Simulation summary

a free-standing (001) film of 6 cation layers cut from monoclinic (P21/c) ZrO2, with 1 NH3 taken up on each face per 27 Å² cell by HSE06 on r2SCAN+rVV10 geometries (remark: not checked against measurements; sensitive to the arrangement of H; the k-mesh can miss a band edge) => energy from the valence band maximum to the vacuum level (average of both surfaces) 6.69 eV, electron affinity referenced to the mean vacuum level of the two surfaces 1.93 eV, calculated energy gap (counting any surface states) 4.8 eV
unsupported 6-cation-layer HfO2 (001) slab cleaved from the monoclinic P21/c phase, 2 O removed per 26 Å² of each surface, with 2 F added in place of each by HSE06 on r2SCAN+rVV10 geometries (remark: this method missed its lab check; the k-mesh can miss a band edge) => IP (bulk VBM, average of both sides) 10.34 eV
unsupported 6-cation-layer Hf0.5Zr0.5O2 (010) slab cleaved from the monoclinic P21/c phase, hafnium planes alternating with zirconium planes, each surface carrying 1 NH in place of 1 O per 27 Å² cell by r2SCAN+rVV10 (remark: not checked against measurements; sensitive to the arrangement of H; the k-mesh can miss a band edge) => energy from the valence band maximum to the vacuum level (average of both surfaces) 6.45 eV, electron affinity referenced to the mean vacuum level of the two surfaces 2.98 eV, calculated energy gap (counting any surface states) 3.5 eV